PBEsol predicts that As substituting for Cd in CdO [Fm-3m] (1 in 16) has an average DOS within approximately ±0.4 eV of the Fermi level of 0.049 states/eV per atom.
HSE06 predicts that cubic IrV2Ti [F-43m] has an average DOS within approximately ±0.4 eV of the Fermi level of 0.682 states/eV per atom.
r²SCAN predicts that a substitutional Ti impurity (Ti_{W}) (14-fold site) in beta-W (6.25% Ti doping) has an average DOS within approximately ±0.4 eV of the Fermi level of 0.492 states/eV per atom.
HSE06 gives tetragonal Cr2B an average DOS within approximately ±0.4 eV of the Fermi level of 0.426 states/eV per atom.
r²SCAN gives a neutral Zr-on-Al antisite defect (Zr_{Al}) (site 1 of 8) in tetragonal Al12NbZr3 [P4mm] (supercell of 64 atoms) an average DOS within approximately ±0.4 eV of the Fermi level of 0.304 states/eV per atom.
HSE06 gives BaPd2Al5 [Immm] an average DOS within approximately ±0.4 eV of the Fermi level of 0.285 states/eV per atom.
SCAN gives Mg substituting for Sc (Mg_{Sc}) in NiAs-type ScTe (12.5% Mg doping) an average DOS within approximately ±0.4 eV of the Fermi level of 0.658 states/eV per atom.
PBEsol gives Co substituting for Rh (Co_{Rh}) in monoclinic Rh2Au2Sr3Ge4 [C2/m] (1/6 substitution) an average DOS within approximately ±0.4 eV of the Fermi level of 0.476 states/eV per atom, an electron spin polarization in an energy window around E_F of 2.12 %, a net spin magnetization integrated over the cell of 0.397 μB and a largest on-site spin moment of 0.380 μB.
optB88-vdW gives a neutral Zn vacancy in Ca6ZnGa [I4/mmm] (32-atom cell) an average DOS within approximately ±0.4 eV of the Fermi level of 0.909 states/eV per atom.
LDA predicts that Sb substituting for Ge (Sb_{Ge}) in orthorhombic SnZr5Ge2 [Fmmm] (1/8 substitution) has an average DOS within approximately ±0.4 eV of the Fermi level of 0.966 states/eV per atom.
rVV10 gives Fe substituting for Ta (Fe_{Ta}) (14-fold site) in tetragonal Ta2Se [P4/nmm] (1/16 substitution) an average DOS within approximately ±0.4 eV of the Fermi level of 0.660 states/eV per atom, an electron spin polarization in an energy window around E_F of 1.66 %, a net spin magnetization integrated over the cell of 2.439 μB and a largest on-site spin moment of 2.094 μB.
r²SCAN predicts that cubic InPt4Eu [F-43m] has an average DOS within approximately ±0.4 eV of the Fermi level of 1.399 states/eV per atom, an electron spin polarization in an energy window around E_F of 74.57 % and a largest on-site spin moment of 6.719 μB.
r²SCAN gives rhombohedral Fe4Mn3 [R3m] (remark: not the ground state; doubtful: the cells may be in different spin or electronic states, so their differences needn't come from the stated change) an average DOS within approximately ±0.4 eV of the Fermi level of 0.892 states/eV per atom.
PBEsol gives monoclinic Rh4IrCo5La2 [C2/m] an average DOS within approximately ±0.4 eV of the Fermi level of 1.578 states/eV per atom, an electron spin polarization in an energy window around E_F of -36.43 %, a largest on-site spin moment of 1.541 μB and a formation energy referenced to the P6/mmm phases of LaIr3Rh2 and LaCo3Rh2 of -0.931 meV per atom.
HSE12 gives a neutral H interstitial in Mg8Rh2Au [P-1] (33-atom cell) an average DOS within approximately ±0.4 eV of the Fermi level of 0.256 states/eV per atom.
LDA predicts that orthorhombic BiIn2Au3 [Cmcm] has an average DOS within approximately ±0.4 eV of the Fermi level of 0.374 states/eV per atom.
HSE06 gives monoclinic In5AlGa6Zn4 [C2/m] an average DOS within approximately ±0.4 eV of the Fermi level of 0.328 states/eV per atom.
rMS-RPBEl gives In substituting for Ag (In_{Ag}) in tetragonal AgRh2Ba4 [I-42d] (1/4 substitution) an average DOS within approximately ±0.4 eV of the Fermi level of 0.500 states/eV per atom.
rVV10 gives Co2AlSi2 [P-3m1] an average DOS within approximately ±0.4 eV of the Fermi level of 0.351 states/eV per atom.
r²SCAN gives orthorhombic SnMgCa [Pnma] an average DOS within approximately ±0.4 eV of the Fermi level of 0.126 states/eV per atom.
BEEF-vdW gives Cd substituting for Zn in Ir3ZnGa2 [P4/mmm] (1 in 4) an average DOS within approximately ±0.4 eV of the Fermi level of 0.216 states/eV per atom.
LAK gives Ga substituting for Si (Ga_{Si}) in tetragonal AlNaSi [P4/nmm] (1/8 substitution) an average DOS within approximately ±0.4 eV of the Fermi level of 0.124 states/eV per atom.
r2SCAN+rVV10 gives Fe substituting for Co in CoPd7 [C2/m] (1 in 4) an average DOS within approximately ±0.4 eV of the Fermi level of 0.993 states/eV per atom, an electron spin polarization in an energy window around E_F of -34.70 %, a net spin magnetization integrated over the cell of 20.02 μB and a largest on-site spin moment of 3.605 μB.
HSE06 gives Cr substituting for Fe (site 2 of 3) in Fe2Co3Ge [P-3m1] (1 in 12) an average DOS within approximately ±0.4 eV of the Fermi level of 0.136 states/eV per atom, an electron spin polarization in an energy window around E_F of 85.04 %, a net spin magnetization integrated over the cell of 64 μB and a largest on-site spin moment of 3.325 μB.
LDA gives Mn substituting for Ru (Mn_{Ru}) in tetragonal FeRu2Ti3 [P4/mmm] (25% Mn doping) (remark: doubtful: the average over energy may be far from the value at the Fermi level itself, and can even change the other way) an average DOS within approximately ±0.4 eV of the Fermi level of 0.518 states/eV per atom.
rMS-RPBEl gives Ta substituting for Yb (Ta_{Yb}) in MgZn2-type Os2Yb (1/12 substitution) an average DOS within approximately ±0.4 eV of the Fermi level of 0.929 states/eV per atom.
MS1 predicts that Pb substituting for W in WRh3 [P63/mmc] (1 in 6) has an average DOS within approximately ±0.4 eV of the Fermi level of 0.656 states/eV per atom.
HSE06 predicts that C substituting for B (C_{B}) in orthorhombic Rh2SrB2 [Fddd] (1/12 substitution) has an average DOS within approximately ±0.4 eV of the Fermi level of 0.171 states/eV per atom.
PBEsol predicts that monoclinic Mn5RbS8 [C2/m] has an average DOS within approximately ±0.4 eV of the Fermi level of 0.604 states/eV per atom, an electron spin polarization in an energy window around E_F of -44.35 % and a largest on-site spin moment of 2.519 μB.
r2SCAN+SOC predicts that Ga substituting for Au (Ga_{Au}) (11-fold site) in hexagonal Sn2Zn3Au2 [P63/mmc] (1/12 substitution) has an average DOS within approximately ±0.4 eV of the Fermi level of 0.308 states/eV per atom.
r2SCAN+rVV10 gives V substituting for Nb in NbMoSeTe3 [P3m1] (1 in 4) (remark: doubtful) an average DOS within approximately ±0.4 eV of the Fermi level of 0.290 states/eV per atom, a net spin magnetization integrated over the cell of 3.448 μB and a largest on-site spin moment of 1.646 μB.
LDA predicts that a neutral Zn vacancy (V_{Zn}) in cubic ZnCu4Zr [F-43m] (supercell of 24 atoms) has an average DOS within approximately ±0.4 eV of the Fermi level of 0.480 states/eV per atom.